Computed values

1. chlorine-passivated Si0.5Ge0.5(100)-(2×1) surface with a single Cl on every dimer atom, reaction Cl* + PH2(tBu) → H* + PH(tBu)Cl (PH2(tBu) = (tert-butyl)phosphine), 1.22 nm² cell: r2SCAN+rVV10 (remark: one random arrangement of the alloy) length of the new H-Ge bond in the product 1.53 Å